{"compound": "monoclinic hafnia", "space_group": "No. 14", "system": "nitrogen–zirconium defect pair (NO–ZrHf), charge +2, spin 1/2, on the O site with 3 Hf at a mean 2.08 Å, about C1 symmetry, nucleus: O with 1 Zr at 2.07 Å and 2 Hf at 2.08 to 2.15 Å, 2.62 Å from the atom with the most spin", "method": "hybrid DFT (HSE06)", "principal ¹⁷O hyperfine value (smallest in size) [MHz]": -0.09, "principal ¹⁷O hyperfine value (middle in size) [MHz]": 0.33, "principal ¹⁷O hyperfine value (largest in size) [MHz]": -15.4, "core-polarization part of the isotropic ¹⁷O hyperfine coupling [MHz]": 4.15}
{"compound": "ordered Hf0.5Zr0.5O2", "space_group": "No. 7", "system": "aluminum–tungsten defect pair (AlHf–WHf), polar orthorhombic phase, Hf and Zr in alternate (001) planes, charge -2, spin 3/2, about C1 symmetry, nucleus: O with 1 Al at 1.87 Å and 2 Zr at 2.01 to 2.15 Å, 3.06 Å from the atom with the most spin", "method": "hybrid DFT (HSE06)", "principal ¹⁷O hyperfine value (smallest in size) [MHz]": -3.53, "principal ¹⁷O hyperfine value (middle in size) [MHz]": -3.62, "principal ¹⁷O hyperfine value (largest in size) [MHz]": -7.50, "core-polarization part of the isotropic ¹⁷O hyperfine coupling [MHz]": 0.84}
{"compound": "alpha-aluminum oxide", "system": "yttrium–zinc defect pair (YAl–ZnAl), charge +1, spin 1, about C1 symmetry, nucleus: O with 3 Al at 1.89 to 1.96 Å, 2.79 Å from the atom with the most spin", "method": "hybrid DFT (HSE06)", "principal ¹⁷O hyperfine value (smallest in size) [MHz]": 26.3, "principal ¹⁷O hyperfine value (middle in size) [MHz]": 28.1, "principal ¹⁷O hyperfine value (largest in size) [MHz]": -135, "core-polarization part of the isotropic ¹⁷O hyperfine coupling [MHz]": 46.1}
{"compound": "alpha-quartz silicon dioxide", "space_group": "No. 154", "system": "aluminum–hafnium defect pair (AlSi–HfSi), charge 0, spin 1/2, about C1 symmetry, nucleus: O with 2 Si at 1.61 to 1.62 Å, 4.75 Å from the atom with the most spin", "method": "hybrid DFT (HSE06)", "remark": "HSE06, which gave the structure, may spread the hole too far", "principal ¹⁷O hyperfine value (smallest in size) [MHz]": 4.19, "principal ¹⁷O hyperfine value (middle in size) [MHz]": 4.26, "principal ¹⁷O hyperfine value (largest in size) [MHz]": -9.40, "core-polarization part of the isotropic ¹⁷O hyperfine coupling [MHz]": 3.74}
{"compound": "monoclinic gallium(III) oxide", "system": "calcium–vacancy defect pair (CaGa–VGa), charge -1, spin 1/2, on the Ga site with 4 O at a mean 1.84 Å and the Ga site with 6 O at a mean 2.00 Å, about C1 symmetry, nucleus: O with 1 O at 1.30 Å and 1 Ga at 1.97 Å, 1.3 Å from the atom with the most spin", "method": "hybrid DFT (HSE06)", "principal ¹⁷O hyperfine value (smallest in size) [MHz]": 35.1, "principal ¹⁷O hyperfine value (middle in size) [MHz]": 40.6, "principal ¹⁷O hyperfine value (largest in size) [MHz]": -210, "core-polarization part of the isotropic ¹⁷O hyperfine coupling [MHz]": 68.3}
{"compound": "anatase titania", "space_group": "No. 141", "system": "fluorine–nitrogen defect pair (FO–NO), charge +1, spin 1/2, about Cs symmetry, nucleus: O with 3 Ti at 1.91 to 2.00 Å, 2.79 Å from the atom with the most spin, mean of 2 alike", "method": "hybrid DFT (HSE06)", "remark": "this charge is never the stable one", "principal ¹⁷O hyperfine value (smallest in size) [MHz]": -4.08, "principal ¹⁷O hyperfine value (middle in size) [MHz]": -4.23, "principal ¹⁷O hyperfine value (largest in size) [MHz]": -19.6, "core-polarization part of the isotropic ¹⁷O hyperfine coupling [MHz]": 4.25}
{"compound": "monoclinic zirconium dioxide", "system": "iridium-for-zirconium substitution (IrZr), charge 0, spin 1/2, about C1 symmetry, nucleus: O with 1 Ir at 2.12 Å and 3 Zr at 2.18 to 2.41 Å, 2.12 Å from the atom with the most spin", "method": "hybrid DFT (HSE06)", "principal ¹⁷O hyperfine value (smallest in size) [MHz]": -0.75, "principal ¹⁷O hyperfine value (middle in size) [MHz]": 0.92, "principal ¹⁷O hyperfine value (largest in size) [MHz]": -12.4, "core-polarization part of the isotropic ¹⁷O hyperfine coupling [MHz]": 1.99}